First-principles data

compound & theory & remark & jump rate per path along the easiest diffusion direction at 25 °C [s⁻¹] & jump rate per path along the easiest diffusion direction at 100 °C [s⁻¹] \\
\hline
individual H atom on the (100) surface of Mo & transition-state theory on RPBE & the same calculation in r2SCAN+rVV10 missed its lab check on barriers; the search for paths was incomplete; a saddle lies slightly off the traced path; the prefactor is assumed, and may be tenfold off & 3.6e+10 & 1.3e+11 \\